Calculated properties

| Formula | Symmetry | Case | Method | Remark | Result |
|---|---|---|---|---|---|
| rutile GeO2 | P42/mnm | +2% biaxial strain in the (100) plane | PBEsol | - | CBM effective mass 0.21 mₑ |
| HgZnS2 | R3m | in the HgZnSe2 lattice | LDA | without LO-TO splitting | maximum zone-center phonon frequency (no LO-TO splitting) 270 cm-1 |